First-principles data

GGA-PBEsol predicts that Zn$_{2}$Cd$_{3}$In$_{2}$S$_{8}$ [F222] has a formation enthalpy of -0.65 eV per atom.

optPBE-vdW predicts that SrSbBiO$_{6}$ [P312] has a formation enthalpy of -1.81 eV per atom.

HSE gives Ta3Al5 [Cmmm] (remark: doubtful: it includes the strain energy of another functional's geometry) a formation enthalpy of -0.28 eV per atom.

PET-OMat-S (machine-learned potential) gives Hf$_{2}$Ti$_{2}$CN [Pm] a formation enthalpy of -0.97 eV per atom.

AM05 predicts that VNiSi [P6$_{3}$/mmc] (remark: doubtful: it includes the strain energy of another functional's geometry) has a formation enthalpy of -0.60 eV per atom.

r2SCAN+D4 gives LiThNSe [R$\bar{3}$m] a formation enthalpy of -1.94 eV per atom.

BEEF-vdW gives RuNiCu$_{2}$Al$_{4}$ [Pmmm] a formation enthalpy of -0.47 eV per atom.

r2SCAN+rVV10 predicts that Mg2CoZn2Cu [C2/m] has a formation enthalpy of -0.08 eV per atom.